crystal  space group  functional  result
SrTe3  P-42_1m, #113  DFT-HSE06  density ρ 5.889 g/cm3; mean distance to the closest neighbouring atom 2.971 angstrom; unit-cell edge length a 7.874 angstrom; cell length c 4.278 angstrom; average distance from the Te site to its first coordination shell 2.784 angstrom
VCu  P4/mmm, #123  DFT-r2SCAN  density ρ 7.699 g/cm3; mean distance to the closest neighbouring atom 2.518 angstrom; unit-cell edge length a 2.518 angstrom; cell length c 3.895 angstrom; mean distance d_avg of the 12 nearest atoms from the Cu site 2.598 angstrom